First-principles data

formula; symmetry; theory; B_0 [GPa]
CaMg2MnSe4; I4/mmm, #139; DFT-r2SCAN; 63
LaMnGeO5; P-1, #2; r2SCAN+U; 124
Zr7Bi; Fm-3m; DFT-r2SCAN; 95
MgPt6Al; P4/mmm, #123; DFT-r2SCAN; 226
Ca2Sc2CBi2; I4/mmm, #139; DFT-r2SCAN; 60
Cs2Al2O(PO4)2; P-1, #2; DFT-r2SCAN; 32
Ba2HfTaO6; Fm-3m, #225; DFT-r2SCAN; 183
Zn4B6O12S; I-43m; DFT-r2SCAN; 192